DFT results

Compound	Method	Remark	Density (d) [g/cm³]	Young's modulus [GPa]	Mean cationic coordination number ⟨CN⟩	Average nearest-neighbor bond length [angstrom]	ΔE_f [eV atom⁻¹]
amorphous Zn41Sn30Si29 oxide	r2SCAN+rVV10	a learned potential made the glass	4.910	96.0	4.67	1.922	-2.08
Nb0.7Ti0.16Si0.14O2.35 glass	r2SCAN+rVV10	a learned potential made the glass	3.856	70.0	5.23	1.900	-2.91